Computed values

At the DFT (r2SCAN) level, Ti2NiIr (#69) shows an electrons per atom (filled shells, Ti 3d) of 2.9, a band centre from the Fermi level (filled shells, Ti 3d) of -2.57 eV, an electrons per atom (filled shells, Ni 3d) of 8.8, a band centre from the Fermi level (filled shells, Ni 3d) of -2.25 eV, an electrons per atom (filled shells, Ir 5d) of 7.9 and a band centre from the Fermi level (filled shells, Ir 5d) of -4.01 eV.
At the DFT (r2SCAN) level, ScNiRuIn (F-43m) shows an electrons per atom (filled shells, Sc 3d) of 1.8, a band centre from the Fermi level (filled shells, Sc 3d) of -2.32 eV, an electrons per atom (filled shells, Ni 3d) of 8.9, a band centre from the Fermi level (filled shells, Ni 3d) of -2.04 eV, an electrons per atom (filled shells, Ru 4d) of 7.6 and a band centre from the Fermi level (filled shells, Ru 4d) of -1.97 eV.
According to r2SCAN+U+rVV10, RbCo2SbCl8 (#148) has an electrons per atom (filled shells, Sb 5p) of 1.9, an electrons per atom (filled shells, Cl 3p) of 5.5 and a band centre from the valence band top (filled shells, Cl 3p) of -2.25 eV.
According to DFT (r2SCAN), Sc6Pt2C (P21/c) has an electrons per atom (filled shells, Sc 3d) of 1.8, a band centre from the Fermi level (filled shells, Sc 3d) of -1.94 eV, an electrons per atom (filled shells, Pt 5d) of 9.0, a band centre from the Fermi level (filled shells, Pt 5d) of -3.73 eV, an electrons per atom (filled shells, C 2p) of 3.5 and a band centre from the Fermi level (filled shells, C 2p) of -2.67 eV.
At the r2SCAN+rVV10 level, La5Sb2Te2 (#64) shows an electrons per atom (filled shells, Sb 5p) of 3.5, a band centre from the Fermi level (filled shells, Sb 5p) of -2.74 eV, an electrons per atom (filled shells, Te 5s) of 1.6, a band centre from the Fermi level (filled shells, Te 5s) of -12.08 eV, an electrons per atom (filled shells, Te 5p) of 4.3 and a band centre from the Fermi level (filled shells, Te 5p) of -3.88 eV.
At the r2SCAN+rVV10 level, Cd3Bi2Br2 (#2) shows an electrons per atom (filled shells, Br 4p) of 5.6 and a band centre from the valence band top (filled shells, Br 4p) of -3.65 eV.
According to DFT (r2SCAN), Y3Mg2Pd3In (Amm2) has an electrons per atom (filled shells, In 5p) of 2.6 and a band centre from the Fermi level (filled shells, In 5p) of -2.39 eV.
According to DFT (r2SCAN), Pb4Zr3TiO12 (#8) has an electrons per atom (filled shells, Pb 6s) of 1.8, a band centre from the valence band top (filled shells, Pb 6s) of -5.44 eV, an electrons per atom (filled shells, Pb 6p) of 0.9, a band centre from the valence band top (filled shells, Pb 6p) of -2.84 eV, an electrons per atom (filled shells, Zr 4d) of 1.8 and a band centre from the valence band top (filled shells, Zr 4d) of -3.22 eV.
At the DFT (r2SCAN) level, La6Rh2C (#14) shows an electrons per atom (filled shells, La 5d) of 2.1, a band centre from the Fermi level (filled shells, La 5d) of -1.69 eV, an electrons per atom (filled shells, La 4f) of 0.2, a band centre from the Fermi level (filled shells, La 4f) of -1.68 eV, an electrons per atom (filled shells, Rh 4d) of 8.3 and a band centre from the Fermi level (filled shells, Rh 4d) of -2.55 eV.
At the r2SCAN+rVV10 level, KInH (#166) shows an electrons per atom (filled shells, H 1s) of 1.3 and a band centre from the Fermi level (filled shells, H 1s) of -4.35 eV.
According to r2SCAN+U, ZnNiVO(PO4)2 (Pnma) has an electrons per atom (filled shells, Zn 3d) of 10, a band centre from the valence band top (filled shells, Zn 3d) of -5.83 eV, an electrons per atom (filled shells, Ni 3d) of 8.2, a band centre from the valence band top (filled shells, Ni 3d) of -3.23 eV, an electrons per atom (filled shells, V 3d) of 2.9 and a band centre from the valence band top (filled shells, V 3d) of -3.48 eV.
According to DFT (r2SCAN), Ta6RuGa (Pm-3) has an electrons per atom (filled shells, Ta 5d) of 4.0, a band centre from the Fermi level (filled shells, Ta 5d) of -2.30 eV, an electrons per atom (filled shells, Ru 4d) of 7.2, a band centre from the Fermi level (filled shells, Ru 4d) of -2.81 eV, an electrons per atom (filled shells, Ga 4s) of 1.1 and a band centre from the Fermi level (filled shells, Ga 4s) of -7.61 eV.
At the DFT (r2SCAN) level, VMn2As4 (#12) shows an electrons per atom (filled shells, V 3d) of 3.9, a band centre from the Fermi level (filled shells, V 3d) of -1.93 eV, an electrons per atom (filled shells, Mn 3d) of 5.7, a band centre from the Fermi level (filled shells, Mn 3d) of -2.94 eV, an electrons per atom (filled shells, As 4s) of 1.7 and a band centre from the Fermi level (filled shells, As 4s) of -11.10 eV.
According to r2SCAN+U, Li4Cu3Cr3Te2O16 (#1) has an electrons per atom (filled shells, Cu 3d) of 9.2, a band centre from the valence band top (filled shells, Cu 3d) of -3.76 eV, an electrons per atom (filled shells, Cr 3d) of 4.0, a band centre from the valence band top (filled shells, Cr 3d) of -2.74 eV, an electrons per atom (filled shells, Te 5s) of 0.7 and a band centre from the valence band top (filled shells, Te 5s) of -10.69 eV.
At the DFT (r2SCAN) level, Y2Mg3Au2 (C2/m) shows an electrons per atom (filled shells, Y 4d) of 2.4, a band centre from the Fermi level (filled shells, Y 4d) of -1.95 eV, an electrons per atom (filled shells, Au 5d) of 9.7 and a band centre from the Fermi level (filled shells, Au 5d) of -5.21 eV.
According to DFT (r2SCAN), Y2Ir4GaSi3 (#115) has an electrons per atom (filled shells, Ga 4p) of 2.2, a band centre from the Fermi level (filled shells, Ga 4p) of -4.08 eV, an electrons per atom (filled shells, Si 3p) of 2.8 and a band centre from the Fermi level (filled shells, Si 3p) of -4.33 eV.
According to DFT (r2SCAN), VPdPt2 (#123) has an electrons per atom (filled shells, V 3d) of 3.7, a band centre from the Fermi level (filled shells, V 3d) of -2.07 eV, an electrons per atom (filled shells, Pd 4d) of 9.2, a band centre from the Fermi level (filled shells, Pd 4d) of -3.42 eV, an electrons per atom (filled shells, Pt 5d) of 9.0 and a band centre from the Fermi level (filled shells, Pt 5d) of -3.68 eV.
At the DFT (r2SCAN) level, Zr2BiAs (#166) shows an electrons per atom (filled shells, As 4s) of 1.5, a band centre from the Fermi level (filled shells, As 4s) of -11.96 eV, an electrons per atom (filled shells, As 4p) of 3.7 and a band centre from the Fermi level (filled shells, As 4p) of -4.11 eV.
According to DFT (r2SCAN), Co8Zn (I4/mmm) has an electrons per atom (filled shells, Co 3d) of 7.8, a band centre from the Fermi level (filled shells, Co 3d) of -2.84 eV, an electrons per atom (filled shells, Zn 3d) of 9.9 and a band centre from the Fermi level (filled shells, Zn 3d) of -7.66 eV.
At the DFT (r2SCAN) level, NiRu4Al5 (#123) shows an electrons per atom (filled shells, Ni 3d) of 8.9, a band centre from the Fermi level (filled shells, Ni 3d) of -2.10 eV, an electrons per atom (filled shells, Ru 4d) of 7.6, a band centre from the Fermi level (filled shells, Ru 4d) of -2.16 eV, an electrons per atom (filled shells, Al 3p) of 2.0 and a band centre from the Fermi level (filled shells, Al 3p) of -3.84 eV.
According to DFT (r2SCAN), CaNiGeH (#129) has an electrons per atom (filled shells, Ni 3d) of 8.9, a band centre from the Fermi level (filled shells, Ni 3d) of -2.23 eV, an electrons per atom (filled shells, Ge 4s) of 1.6, a band centre from the Fermi level (filled shells, Ge 4s) of -8.80 eV, an electrons per atom (filled shells, Ge 4p) of 3.3 and a band centre from the Fermi level (filled shells, Ge 4p) of -2.98 eV.
At the DFT (r2SCAN) level, beta-K2CO3 (#15) shows an electrons per atom (filled shells, K 3p) of 6.0, a band centre from the valence band top (filled shells, K 3p) of -12.29 eV, an electrons per atom (filled shells, C 2p) of 1.4, a band centre from the valence band top (filled shells, C 2p) of -5.72 eV, an electrons per atom (filled shells, O 2p) of 4.9 and a band centre from the valence band top (filled shells, O 2p) of -2.82 eV.
According to DFT (r2SCAN), Sc5IrZn4 (P4/mmm) has an electrons per atom (filled shells, Sc 3d) of 2.1, a band centre from the Fermi level (filled shells, Sc 3d) of -1.88 eV, an electrons per atom (filled shells, Ir 5d) of 8.2, a band centre from the Fermi level (filled shells, Ir 5d) of -3.15 eV, an electrons per atom (filled shells, Zn 3d) of 9.9 and a band centre from the Fermi level (filled shells, Zn 3d) of -7.25 eV.
According to DFT (r2SCAN), La3Ni7Pd2 (#166) has an electrons per atom (filled shells, La 5d) of 2.5, a band centre from the Fermi level (filled shells, La 5d) of -2.79 eV, an electrons per atom (filled shells, La 4f) of 0.3, a band centre from the Fermi level (filled shells, La 4f) of -1.88 eV, an electrons per atom (filled shells, Ni 3d) of 8.9 and a band centre from the Fermi level (filled shells, Ni 3d) of -1.67 eV.
According to r2SCAN+rVV10, Cs2Cu2CrTe4 (#12) has an electrons per atom (filled shells, Cs 5p) of 6.0, a band centre from the Fermi level (filled shells, Cs 5p) of -9.20 eV, an electrons per atom (filled shells, Cu 3d) of 9.8, a band centre from the Fermi level (filled shells, Cu 3d) of -2.41 eV, an electrons per atom (filled shells, Cr 3d) of 4.8 and a band centre from the Fermi level (filled shells, Cr 3d) of -2.05 eV.
According to r2SCAN+U, BaEr2CoO5 (#62) has an electrons per atom (filled shells, O 2p) of 5.1 and a band centre from the valence band top (filled shells, O 2p) of -2.50 eV.
At the r2SCAN+U level, MgFe2SnO6 (#146) shows an electrons per atom (filled shells, O 2p) of 5.2 and a band centre from the valence band top (filled shells, O 2p) of -2.58 eV.
At the DFT (r2SCAN) level, RhPdBi2 (P-3m1) shows an electrons per atom (filled shells, Bi 6p) of 3.1 and a band centre from the Fermi level (filled shells, Bi 6p) of -3.44 eV.
At the DFT (r2SCAN) level, BaCaZnIn (#216) shows an electrons per atom (filled shells, In 5p) of 3.3 and a band centre from the Fermi level (filled shells, In 5p) of -0.94 eV.
According to DFT (r2SCAN), BiGeF7 (#4) has an electrons per atom (filled shells, Ge 4p) of 0.7, a band centre from the valence band top (filled shells, Ge 4p) of -4.58 eV, an electrons per atom (filled shells, F 2p) of 5.6 and a band centre from the valence band top (filled shells, F 2p) of -2.43 eV.
At the r2SCAN+rVV10 level, Cs2PaI5F (#107) shows an electrons per atom (filled shells, I 5p) of 5.4, a band centre from the valence band top (filled shells, I 5p) of -2.89 eV, an electrons per atom (filled shells, F 2p) of 5.3 and a band centre from the valence band top (filled shells, F 2p) of -6.38 eV.
According to r2SCAN+rVV10, C8H14O8 (#2) has an electrons per atom (filled shells, C 2p) of 2.5, a band centre from the valence band top (filled shells, C 2p) of -4.64 eV, an electrons per atom (filled shells, H 1s) of 0.6, a band centre from the valence band top (filled shells, H 1s) of -4.95 eV, an electrons per atom (filled shells, O 2p) of 4.6 and a band centre from the valence band top (filled shells, O 2p) of -3.21 eV.